Calculations on the point defect $\mathrm{Sn_{Si}}$ in 3C-SiC (neutral defects at 1e20 cm⁻³) with r2SCAN + T-matrix and Boltzmann transport (remark: this method missed its lab check; may not be converged in the phonon mesh) yield a lattice thermal conductivity at 300 K (with only the defect's mass change) of 210 W/(m K) and a lattice thermal conductivity at 300 K (with only the defect's force-constant change) of 395 W/(m K).
Calculations on an ordered monolayer of the thiol C18H38S (R-SH → RS* + H*, R = octadecyl, H* on a surface anion) on clean (101) facet of anatase-phase TiO$_{2}$ (grafting density 2.58 molecules/nm², 1 per simulation cell) with optB88-vdW on rev-vdW-DF2 geometries (remark: not checked against measurements; protons moved, so the layer isn't quite the equation's product) yield a reaction energy per molecule (from the uncoated surface and the gas, negative if favourable) of -2.98 eV.
Calculations on C$_{6}$H$_{6}$ on Co(0001) with detailed balance with unit sticking on rev-vdW-DF2 (remark: this method missed its lab check on binding energies) yield a log10 of the desorption rate constant in s⁻¹ (200 °C) of -1.2, a log10 of the desorption rate constant in s⁻¹ (300 °C) of 1.8 and a log10 of the desorption rate constant in s⁻¹ (400 °C) of 3.9.
With r2SCAN+rVV10, we obtain for the band of the O-C stretch of C bonded to Mo and O (the higher in wavenumber of 2 such; one mode per cell) at the reacting site after the step Mo(CO)6 → Mo(CO)5* + CO on hydroxylated ($\bar{1}$11)-oriented monoclinic HfO$_{2}$ surface with 2.3 × 10¹⁴ terminal and 2.3 × 10¹⁴ bridging OH per cm² (A$_{cell}$ = 1.3 nm²) (remark: such values missed their lab check in r2SCAN+rVV10; the product may have lower forms) a harmonic wavenumber of 1928 cm-1 and a harmonic wavenumber with D in place of H of 1927 cm-1.
Calculations on a Si atom (bonded to 2 O at 1.63 to 1.64 Å and 2 Si at 2.35 to 2.38 Å; 0.5 Å into the Si from the Si/SiO2 interface at the channel's upper face) in a stack of Al-doped HfO2/SiO2 on Si(001) with HSE06 (remark: one small model of the interface) yield an intrinsic-atomic-orbital (IAO) charge of Si (ground state) of 1.07 e.
Calculations on one Zr atom on free-standing monolayer h-BN with a six-atom hole (one ring) (relaxed adsorbed position, 66 atoms per periodic cell of the sheet) with r2SCAN+rVV10 yield a highest filled level relative to the vacuum (on the atom's side) of -5.21 eV and a lowest empty level relative to the vacuum (on the atom's side) of -3.86 eV.
With r²SCAN, we obtain for an O atom (bonded to 4 Zn; 2.58 Å from the defect) at an O vacancy holding two H (charge 0; as two H on metals; the missing O was bonded to 2 In and 2 Zn; nearest metals Zn at 2.1 Å, Zn at 2.2 Å, In at 2.2 Å, In at 2.5 Å and Zn at 3.5 Å) in a-InGaZnO (In:Ga:Zn = 1:1:2) (remark: not checked against measurements; a learned potential made the glass; with the core hole its sign may differ) an initial-state O 1s binding-energy shift (relative to its element's mean in the defect-free film) of 0.13 eV and an initial-state O 1s binding-energy shift (relative to the same atom without the defect) of 0.04 eV.
Calculations on a single Ge atom adsorbed on free-standing puckered GeSe monolayer with HSE06 (remark: the same atoms are lower as another defect; not checked against measurements) yield a formation energy when neutral (from diamond-structure Ge) of 1.57 eV, a formation energy when neutral (Ge-rich) of 1.57 eV and a formation energy when neutral (Se-rich) of 1.93 eV.